Simulation summary

[r2SCAN] N dangling bond (backed by three Ga) with added H near the interface of SiO2 on the polar faces of GaN, SiO2/GaN interface 2, nitrogen-polar (000-1) orientation of the GaN, 1.1 Å into the GaN (remark: one site in one model; a lower structure may be missing; not checked against measurements): binding energy (positive if bound) relative to interstitial H 4.8 Å into the GaN (Fermi level at the VBM of GaN) = 2.50 eV, binding energy (positive if bound) relative to interstitial H 4.8 Å into the GaN (Fermi level at mid-gap of GaN) = 3.59 eV, binding energy (positive if bound) relative to interstitial H 4.8 Å into the GaN (Fermi level at the CBM of GaN) = 3.31 eV
[r2SCAN-D4/SMD//B3LYP-D4 with no outer waters] the aqueous conversion of [Ni(C2H8N2)(OH)(H2O)3]⁺ (octahedral, triplet, ligand bound by 2 amine N) to [Ni(C2H8N2)(OH)(H2O)]⁺ (square planar, singlet, ligand bound by 2 amine N), balanced by liquid water; ligand, in any protonation state: ethylenediamine (remark: not checked against measurements): change in standard Gibbs free energy at 25 °C = 30.5 kJ mol⁻¹
[r2SCAN] monoclinic HfO2 (P2_1/c), substitutional cobalt impurity at the hafnium site, ground-state configuration in each charge state (remark: not checked against measurements): V_rel (q = -1, E_F = VBM) = -1.4 Å³, relaxation volume at charge -1, Fermi level at the bottom of the conduction band = -2.3 Å³
[ωB97X-D3(BJ)] gas-phase silylation Nb((CH3)3CN)(N(CH3)2)3 + SiH4 → Nb((CH3)3CN)(N(CH3)2)2(SiH3) + HN(CH3)2: Nb–N bond distance (reacting bond, first reactant) = 2.00 Å, Mayer bond order of the reacting Nb-N bond in the first reactant = 0.85, q_Hirshfeld(Nb) in the first reactant = 0.78 e, reacting H-Si bond distance in reactant 2 = 1.48 Å, MBO of the reacting H–Si bond in reactant 2 = 0.96
[harmonic transition-state theory on rev-vdW-DF2] CH3CH2CH* dissociation to CH3CH2C* + H* at the (211) surface of iridium (remark: this method missed its lab check on barriers): log10 k_fwd (s⁻¹) at 200 °C = 10.9, log10 k_fwd (s⁻¹) at 300 °C = 11.4, log10 k_fwd (s⁻¹) at 400 °C = 11.6, log10 k_b (s⁻¹ per site, unit coverages) at 300 °C = 5.5
[HSE06] ferroelectric LiNbO3, interstitial phosphorus atom (remark: a lower state may be missing; this method missed its lab check on levels): luminescence band width at room temperature for capture of a hole by the defect with charge +2 = 0.54 eV
[PBE0-D3(BJ)] gas-phase reaction Sc(iPr-amd)3 → Sc(iPr-amd)2 + iPr-amd, iPr-amd: N,N'-diisopropylacetamidinato (remark: not checked against measurements): reaction enthalpy for bond cleavage at 298 K = 456.6 kJ mol⁻¹, ΔS_rxn at 298 K and 1 bar = 246 J/(mol K)
[ωB97M-V//ωB97X-D3(BJ)] dissociation of gas-phase CHBr⁺ into CBr⁺ and H (remark: not checked against measurements): dissociation energy at 0 K = 3.14 eV